Simulation summary

With TM, we obtain for P substituting for Ge (next to 1 Ge, 1 Si and 2 Sn) in Sn2SiGe2 in Cm (6.25% P) a density of states within about 0.4 eV of the Fermi level of 0.176 states/eV per atom.
With BLYP, we obtain for the neutral point defect V_Cu (next to 4 Cu, 4 Mo and 4 Pt) in Mo3Pt2Cu3 intermetallic in P-4m2 (32-atom cell) a density of states within about 0.4 eV of the Fermi level of 0.699 states/eV per atom.
With HISS, we obtain for the neutral point defect Au_Ni in HfNi4Au intermetallic in F-43m (24-atom cell) a density of states within about 0.4 eV of the Fermi level of 0.394 states/eV per atom.
Calculations on the point defect Hf_Ta (15-fold site) in tantalum aluminum carbide Ta3AlC in Cmcm (16.7% Hf) with SG4 yield a density of states within about 0.4 eV of the Fermi level of 0.418 states/eV per atom.
With HSE06, we obtain for Be substituting for Al in B2 RuAl in Pm-3m (6.25% Be) a density of states within about 0.4 eV of the Fermi level of 0.624 states/eV per atom.
Calculations on Ni6Au2SnPb11 intermetallic in Pm with PBEsol yield a density of states within about 0.4 eV of the Fermi level of 0.490 states/eV per atom and an energy of mixing from Ni3AuSn6 and Ni3AuPb6 in the R-3m structure of 1.421 meV/atom.
Calculations on the neutral point defect V_Mn (next to 4 Fe and 4 Mn) in Mn3Fe4Co intermetallic in C2/m (32-atom cell) with r2SCAN (remark: doubtful: the cell may not be fully relaxed) yield a density of states within about 0.4 eV of the Fermi level of 0.787 states/eV per atom, a spin polarisation near the Fermi level of -48.42 %, a net spin moment of the cell of 88.73 μB and a largest spin moment on one atom of 3.659 μB.
Calculations on the strontium zinc germanide SrZn4Ge3 in P4/mmm with r2SCAN yield a density of states within about 0.4 eV of the Fermi level of 0.200 states/eV per atom.
Calculations on the point defect Al_Ga in Ti3Ga intermetallic in Pm-3n (1 in 8) with HSEsol yield a density of states within about 0.4 eV of the Fermi level of 0.933 states/eV per atom.
With PBEsol, we obtain for the point defect K_Ba in cubic BaMoO3 (1 in 8) (remark: doubtful) a density of states within about 0.4 eV of the Fermi level of 0.350 states/eV per atom.
With r2SCAN, we obtain for the point defect Ga_Al in CrCuAl intermetallic in P4/nmm (1 in 8) a density of states within about 0.4 eV of the Fermi level of 0.407 states/eV per atom.
With r2SCAN, we obtain for Sr5InGa5 intermetallic in P-6m2 a density of states within about 0.4 eV of the Fermi level of 0.509 states/eV per atom.
With PBEsol, we obtain for Mg3Pt4Zn intermetallic in I4/mmm a density of states within about 0.4 eV of the Fermi level of 0.248 states/eV per atom.
Calculations on BaAu3Ge in P4/nmm with vdW-DF3-opt2 yield a density of states within about 0.4 eV of the Fermi level of 0.369 states/eV per atom.
Calculations on Ba substituting for Ca (12-fold site) in SrCa8Mg4 in I4/mmm (6.25% Ba) with r²SCAN+SOC yield a density of states within about 0.4 eV of the Fermi level of 0.947 states/eV per atom.
Calculations on the point defect Ca_Mo in MoAs2 (molybdenum diarsenide) in C2/m (16.7% Ca) with r²SCAN+SOC yield a density of states within about 0.4 eV of the Fermi level of 0.331 states/eV per atom.
With TPSS, we obtain for the point defect Zr_Ti (7-fold site) in titanium telluride Ti5Te4 in I4/m (1 in 15) a density of states within about 0.4 eV of the Fermi level of 0.891 states/eV per atom.
With LDA, we obtain for the neutral point defect Se_Pt (site 2 of 5) in Pt5S2Se3Te5 in P3m1 (60-atom cell) a density of states within about 0.4 eV of the Fermi level of 0.325 states/eV per atom.
Calculations on V4N2PAs in P-6m2 with PBEsol yield a density of states within about 0.4 eV of the Fermi level of 0.701 states/eV per atom.
With PBEsol, we obtain for the neutral point defect Pd_Bi (11-fold site) in Pd5Bi2 intermetallic in P-1 (28-atom cell) a density of states within about 0.4 eV of the Fermi level of 0.580 states/eV per atom.
Calculations on γ′-Fe3NiN with BLYP yield a density of states within about 0.4 eV of the Fermi level of 1.165 states/eV per atom, a spin polarisation near the Fermi level of -39.05 % and a largest spin moment on one atom of 2.023 μB.
Calculations on Fe2Pd4Ni5 intermetallic in C2/m with r2SCAN yield a density of states within about 0.4 eV of the Fermi level of 0.765 states/eV per atom, a spin polarisation near the Fermi level of -62.99 % and a largest spin moment on one atom of 3.280 μB.
With v2-sregTM, we obtain for the neutral point defect V_C in Sc8C2O in C2/m (33-atom cell) a density of states within about 0.4 eV of the Fermi level of 1.130 states/eV per atom.
With BEEF-vdW, we obtain for Fe2CoNi in P-6m2 a density of states within about 0.4 eV of the Fermi level of 1.355 states/eV per atom, a spin polarisation near the Fermi level of -25.47 % and a largest spin moment on one atom of 2.276 μB.